Calculated properties

When the fragmentation of adsorbed CH₃CH(CH₃)NCHCNC(CH₂)CH₃ into CH₃CH(CH₃)NCHC and CH₃C(CH₂)N adspecies on Si-terminated NiSi₂(111) is calculated with rev-vdW-DF2 (remark: not checked against measurements), the ΔEr (each adsorbed species calculated separately) is -0.04 eV.
We ran RPBE//rev-vdW-DF2 on the dissociation of adsorbed HF into adsorbed F and H on Ru(0001) with 3.9 preadsorbed CO per nm² (1.02 nm² cell) (remark: not checked against measurements) and found that its ΔEr (each adsorbed species calculated separately) is -0.57 eV.
When CH₃NH₂* → CH₂NH₂* + H* on Al/Co-terminated CoAl(110) is calculated with RPBE//rev-vdW-DF2 (remark: not checked against measurements), the ΔEr (each adsorbed species calculated separately) is 0.10 eV.
We ran optB88-vdW//rev-vdW-DF2 on the elementary step cyclo[CH(SiI₂)CHCHCHCH]* → cyclo[CH(SiI)CHCHCHCH]* + I* over Si-terminated MoSi₂(112) (tetragonal phase) (remark: not checked against measurements; the surface itself rearranges) and found that its ΔEr (each adsorbed species calculated separately) is -0.20 eV.
We ran r²SCAN+rVV10 on the reaction Hf(OiPr)4 → C12H27HfO4* + H* (by C-H scission, with the H going to the surface's N; Hf(OiPr)4 = tetraisopropoxohafnium) on TiN (100), bare (1.78 nm² cell) (remark: not checked against measurements) and found that its energy of the adsorbed products relative to the separated reactants is -3.00 eV.
When the elementary step Al(CH₃)₃I* + * → Al(CH₃)₃* + I* on Cu(111) is calculated with r²SCAN+rVV10//rev-vdW-DF2 (remark: this method puts whole depositions too far uphill; an adsorbate has partly split), the ΔEr (each adsorbed species calculated separately) is -0.44 eV.
When the reaction O-H* + HfCl4 → O-HfCl3* + HCl at a full inhibitor layer of 2,2,6,6-tetramethyl-3,5-heptanedione (enol) (bound by Hthd + OH* → C11H19O2* + H2O; 1.4 per nm²) on a-SiO₂ (4.1 OH/nm²) (1.45 nm² cell) is calculated with r²SCAN+rVV10 (remark: not checked against measurements; one patch of a glass that a learned potential made; the reference layer relaxed to a lower form; the slab has a lower form), the energy of the adsorbed products relative to the separated reactants is -0.57 eV and the E(separated products) − E(separated reactants) is -0.73 eV.
When the reaction Ir(chd)* → Ir* + chd* on Ir(111) (chd: 1,3-cyclohexadiene) is calculated with RPBE//rev-vdW-DF2 (remark: this method puts whole depositions too far uphill), the ΔEr (each adsorbed species calculated separately) is 1.30 eV.
When the reaction Mo(N(CH3)2)3* → Mo(N(CH3)2)2* + N(CH3)2* on Mo(111) is calculated with r²SCAN+rVV10//rev-vdW-DF2 (remark: this method puts whole depositions too far uphill), the ΔEr (each adsorbed species calculated separately) is -0.63 eV.
When the reaction [C4H8O]H* + Ru(EtCp)2 → [C4H8O]Ru(EtCp)* + EtCpH (Ru(EtCp)2 = bis(ethylcyclopentadienyl)ruthenium) at a full inhibitor layer of butanal (bound by butanal + H* → C4H9O*; 3.0 per nm²) on hydroxylated (-111) surface of monoclinic ZrO₂, with 4.5 bridging OH groups per nm² (1.33 nm² cell) is calculated with HSE06-D3(BJ)//r²SCAN+rVV10 (remark: not checked against measurements), the energy of the adsorbed products relative to the separated reactants is 1.27 eV.
When the elementary step CH₃NCH₂* → CH₃NCH* + H* over the silicon-terminated (021) facet of C49-phase TiSi₂ (axis convention a < c < b) is calculated with optB88-vdW//rev-vdW-DF2 (remark: not checked against measurements), the ΔEr (each adsorbed species calculated separately) is -0.13 eV.
We ran rev-vdW-DF2 on the reaction cyclo[C(CF3)CHC(CF3)OSiO]* → SiOC(CF3)(CHC(CF3)(O))* on Rh(211) (remark: not checked against measurements) and found that its ΔEr (each adsorbed species calculated separately) is 0.09 eV.
When dissociation of adsorbed cyclo[CCCH₂CHCHCHCHCH] into cyclo[CCCH₂CHCHCCHCH]* and H* on Al/Ir-terminated IrAl(110) is calculated with optB88-vdW//rev-vdW-DF2 (remark: not checked against measurements), the ΔEr (each adsorbed species calculated separately) is 0.34 eV.
We ran RPBE//rev-vdW-DF2 on the formation of OH* and N* from NH* and O* on the Ni-terminated (100) facet of delta-Ni₂Si (axis convention b < a < c) (remark: not checked against measurements) and found that its ΔEr (each adsorbed species calculated separately) is 0.54 eV.
We ran ωB97M-V//r²SCAN+rVV10 on the reaction NH2* + phenol → OPh* + NH3 on a-Si₃N₄ with 4.3 NH₂/nm² and 4.3 NH/nm² (1.16 nm² cell) (remark: not checked against measurements; its edge-sharing tetrahedra may be unusually reactive; one patch of a glass that a learned potential made; the slab has a lower form) and found that its energy of the adsorbed products relative to the separated reactants is -1.28 eV, its E(separated products) − E(separated reactants) is -0.78 eV and its product desorption energy is 0.51 eV.
We ran rev-vdW-DF2//r²SCAN+rVV10 on the reaction SiMe2(nOct)(NMe2) → C12H28NSi* + H* (by C-H scission; SiMe2(nOct)(NMe2) = (dimethylamino)dimethyl(octyl)silane) on clean W(110) surface (1.48 nm² cell) (remark: not checked against measurements) and found that its ΔEr for forming the adsorbed products from the non-interacting reactants, with the surface annealed is -2.63 eV.
We ran PBE0-D3(BJ) on r²SCAN+rVV10 geometries on the reaction Si-Si + HF → Si-F + H-Si of one molecule with one Si-Si bond in amorphous SiOₓ with x = 1.5 (modelled as Si44O66) (at one 2.42 Å bond picked for a low transition state, with the attacked Si bonded to 2 O and 2 Si, and the leaving Si to 2 O and 2 Si at angles of 101°, 105° and 125° to the bond) (remark: the same calculation in r2SCAN+rVV10 missed its lab check on reaction energies; the glass is a bond-switching model) and found that its net reaction energy E_rxn (reference: molecule in vacuum and empty glass matrix, negative values favorable) is -1.60 eV.
We ran RPBE//rev-vdW-DF2 on HCN* → CH* + N* on Co/Si-terminated CoSi(100) (remark: not checked against measurements) and found that its ΔEr (each adsorbed species calculated separately) is 0.36 eV.
We ran r²SCAN+rVV10 on the etch step NF3(g) → F (on 1 Ir) + NF2 (on 1 Ir) (NF3 breaking its N-F bond) on bare IrO2(110) (1.20 nm² cell) (remark: not checked against measurements; a structure isn't fully relaxed) and found that its ΔE from the separated reactants to the product is -3.55 eV.
When SiBr₂Cl* → SiBr₂* + Cl* on the Si-terminated Mo₃Si(110) surface is calculated with RPBE//rev-vdW-DF2 (remark: not checked against measurements), the ΔEr (each adsorbed species calculated separately) is 0.14 eV.
We ran rev-vdW-DF2//r²SCAN+rVV10 on the etch step H(g) → H (on the site's own Si), with the surface's Ge-Si parted (the first reaction of H• near the Si-Ge dimer bond of (*Ge)(*GeH)(*Si)SiH) on Si₀.₅Ge₀.₅(100)-(2×1), with one H on each dimer atom (at a site where one Si atom starts bonded to H at 1.49, Si at 2.36, Ge at 2.40, Ge at 2.45 Å, 1.22 nm² cell) (remark: not checked against measurements; one random arrangement of the alloy) and found that its ΔE from the separated reactants to the product is -1.23 eV.
When the reaction Ru(dmbd)(CO)3 → Ru(dmbd)(CO)2* + CO (Ru(dmbd)(CO)3 = tricarbonyl(2,3-dimethylbutadiene)ruthenium) on a-Al₂O₃ (7.2 OH/nm²) (1.11 nm² cell) is calculated with optB88-vdW//r²SCAN+rVV10 (remark: not checked against measurements; one patch of a glass that a learned potential made; the slab has a lower form), the energy of the adsorbed products relative to the separated reactants is -0.09 eV, the E(separated products) − E(separated reactants) is 0.14 eV and the product desorption energy is 0.23 eV.
We ran rev-vdW-DF2 on the reaction TiI4* + Al* → TiI3* + AlI* on Al-terminated Al3Ti(110) (remark: this method puts whole depositions too far uphill) and found that its ΔEr (each adsorbed species calculated separately) is -0.24 eV.
When the reaction SiMe3(NMe2) → SiMe3* + NMe2* (SiMe3(NMe2) = (dimethylamino)trimethylsilane) on a-InGaZnO₄ (6.9 OH/nm²) (1.16 nm² cell) is calculated with r²SCAN+rVV10 (remark: not checked against measurements; one patch of a glass that a learned potential made; the slab has a lower form), the energy of the adsorbed products relative to the separated reactants is -1.54 eV.
We ran RPBE//r²SCAN+rVV10 on the etch step *CoCl + *Cl → CoCl2(g) (the Co is an adatom, and takes Cl from the terrace) on Co(0001) with 7.1 Cl per nm² on its terrace (0.84 nm² cell) (remark: not checked against measurements) and found that its energy change to the adsorbed product in its lowest-energy binding mode found is -0.21 eV.
We ran optB88-vdW//rev-vdW-DF2 on CH₂* → CH* + H* on Al/Ni-terminated NiAl(110) (remark: not checked against measurements) and found that its ΔEr (each adsorbed species calculated separately) is -0.31 eV.
When the reaction [C4H10O3P]H* + MoCl5 → [C4H10O3P]MoCl4* + HCl at a full inhibitor layer of butylphosphonic acid (bound by BuPO3H2 + OH* → PC4H10O3* + H2O; 3.3 per nm²) on a-HfO₂ (6.7 OH/nm²) (1.19 nm² cell) is calculated with HSE06-D3(BJ)//r²SCAN+rVV10 (remark: not checked against measurements; one patch of a glass that a learned potential made; the separated products may be too high), the E(separated products) − E(separated reactants) is 0.41 eV.